Calculated properties

Calculations on MgAgCd (I4mm, No. 107) with a learned potential yield a height above the crystal of the lowest other structure that a search finds, as a learned potential, and not DFT, relaxes both of 0.0 meV per atom. With a learned potential, we obtain for SrBe$_{3}$P$_{3}$ (Pm-3n, No. 223) a height above the crystal of the lowest other structure that a search finds, as a learned potential, and not DFT, relaxes both of -14 meV per atom.